formula; case; functional; remark; energy required to break up into separate 2- and 2-atom clusters on the surface [eV]
4-atom Pd cluster on CH₃-terminated Si(111), with one CH₃ per top-layer Si atom; lowest form found, unreacted with the surface; HSE06+D3(BJ)//r2SCAN+rVV10; "the same calculation in r2SCAN+rVV10 missed its lab check; an atom lies within the surface; the lowest form lies wholly beneath the top layer; rests on an intact structure that is metastable against reacting with the surface; the flat form isn't level"; 0.90